DFT results

Compound; System; Functional; Remark; Shift of the vacuum level by the adsorbate (relative to the adsorbate-free surface) [eV]
a-HfO₂ with OH coverage of 6.7 nm⁻²; intact adsorbed HNEt2, surface coverage 0.84 nm⁻²; r²SCAN on r²SCAN+rVV10 geometries; one small patch, and a learned potential made the glass; -0.40